Simulation summary

r2SCAN+rVV10 predicts that the reaction B-C + HBr → B-Br + H-C of one molecule with one B-C bond in amorphous SiBCN with 8 at.% H (Si28B24N54C8H10 model) (at one 1.61 Å bond picked for a low transition state and for a low product, with the attacked B bonded to 2 N and 1 C, and the leaving C to 4 B at angles of 109°, 111° and 118° to the bond, in the product) (remark: the glass is a bond-switching model) has a net Bader charge of the boron atom under attack of 2.12 e, a partial charge (Bader) on the leaving C of -1.93 e, a partial charge (Bader) on the molecule's Br of -0.61 e and an AIM charge on the hydrogen atom being transferred of 0.01 e.